Simulation summary

Crystal; Space group; Functional; Result
NbFeCa2O6; P21/c, monoclinic; r2SCAN+U; "average partial charge on calcium by Bader partitioning 1.61 e; average partial charge on iron by Bader partitioning 1.95 e; average partial charge on niobium by Bader partitioning 2.84 e; average partial charge on oxygen by Bader partitioning -1.33 e"
Au4Pd3Y; I4/mmm, tetragonal; r2SCAN meta-GGA; "average partial charge on yttrium by Bader partitioning 1.84 e; average partial charge on palladium by Bader partitioning -0.12 e; average partial charge on gold by Bader partitioning -0.37 e"
SnAg3F8; C222, orthorhombic; r2SCAN meta-GGA; "average partial charge on silver by Bader partitioning 0.98 e; average partial charge on tin by Bader partitioning 2.81 e; average partial charge on fluorine by Bader partitioning -0.72 e"
Pt3PdBa4; Pmm2, orthorhombic; r2SCAN meta-GGA; "average partial charge on barium by Bader partitioning 1.21 e; average partial charge on palladium by Bader partitioning -1.00 e; average partial charge on platinum by Bader partitioning -1.28 e"
AlAg3S3; P21/c, monoclinic; r2SCAN meta-GGA; "average partial charge on silver by Bader partitioning 0.42 e; average partial charge on aluminum by Bader partitioning 2.34 e; average partial charge on sulfur by Bader partitioning -1.20 e"
Cu3RuCa2Ge4; P-4m2, tetragonal; r2SCAN meta-GGA; "average partial charge on calcium by Bader partitioning 1.41 e; average partial charge on ruthenium by Bader partitioning -0.55 e; average partial charge on copper by Bader partitioning -0.27 e; average partial charge on germanium by Bader partitioning -0.36 e"
CsRbAg2HfTe4; P2; r2SCAN+rVV10; "average partial charge on cesium by Bader partitioning 0.77 e; average partial charge on rubidium by Bader partitioning 0.81 e; average partial charge on silver by Bader partitioning 0.04 e; average partial charge on hafnium by Bader partitioning 1.72 e; average partial charge on tellurium by Bader partitioning -0.85 e"
CrBaRbO4; Pnma, orthorhombic; r2SCAN+U; "average partial charge on rubidium by Bader partitioning 0.85 e; average partial charge on barium by Bader partitioning 1.64 e; average partial charge on chromium by Bader partitioning 2.05 e; average partial charge on oxygen by Bader partitioning -1.13 e"